Compound, Space group, System, Method, Remark, Result
KAuCl4, P21/c, "Pt substituting for Au (site 2 of 2), 1 in 4", PBE, -, net magnetic moment of the simulation cell (spin only) 1.006 Bohr magnetons; maximum local spin moment 0.479 Bohr magnetons
potassium manganese sulfide KMnS2, C2/c, "(001) surface, 4.9 Å film", RPBE+U, -, electron work function 4.68 eV
Ga2TeSSe, Cc, -, PBE+D2, doubtful: it includes the strain energy of another functional's geometry, formation enthalpy -0.51 eV/atom
LiAg3 intermetallic, Fmmm, -, revTPSS, -, DOS within ~0.4 eV of EF 0.278 states/eV per atom
FeCoPd, I4mm, "(100) surface, 7.0 Å film", AM05, -, net spin moment 1.70 μ_B/atom
cesium cadmium mercury chloride Cs2CdHgCl6, Fm-3m, -, PBE, -, mean atomic volume 30.9 Å^3/atom
MoWSSe3, Pmn2_1, "nanosheet, 4 layers", r2SCAN+D3(BJ), -, cleaving energy 0.49 J/m²
magnesium zinc oxide MgZnO2, P3m1, "(11-20) surface, 8.2 Å film", HSE03, -, CBM depth below vacuum 3.21 eV
Si7C, P-43m, -, PBE, -, DOS within ~0.4 eV of EF 0.086 states/eV per atom
zinc cadmium sulfide Zn3CdS4, P-43m, -, PET-OMat-S (machine-learned potential), -, mean atomic volume 21.6 Å^3/atom
ScGe2SbTe5, P3m1, "neutral Te vacancy (next to 6 Ge), 36-atom cell, from the pure elements", LDA, -, E_f 2.68 eV
Pt3TeSSe4, Cm, -, PBEsol, -, unit-cell edge length a 11.85 Å; unit-cell edge length b 3.780 Å; unit-cell parameter c 8.193 Å
rock-salt HfN, Fm-3m, "(001) surface, 13.6 Å film", PBEsol, doubtful: it includes the strain energy of another functional's geometry, γ_surf 1.73 J/m²
strontium aluminum gallium nitride Sr6AlGaN6, P-6, "N-site C (next to 1 Ga), 1 in 12", r2SCAN, -, unit-cell edge length a 7.587 Å; unit-cell parameter c 5.415 Å; mean dopant–nearest-neighbour distance 1.953 Å; atomic volume change ΔΩ/Ω0 1.090 %
epsilon-CoSi, -, "Si-site In, 1 in 16", PBEsol, doubtful, net magnetic moment of the simulation cell (spin only) 0.310 Bohr magnetons; maximum local spin moment 0.030 Bohr magnetons
3C-SiC, F-43m, -, PBEsol, -, "highest phonon frequency at q = 0 for the cell used in the calculation 811.9 cm-1; mixing enthalpy (reference states: Si and C, both in space group Fd-3m) -247.8 meV atom⁻¹"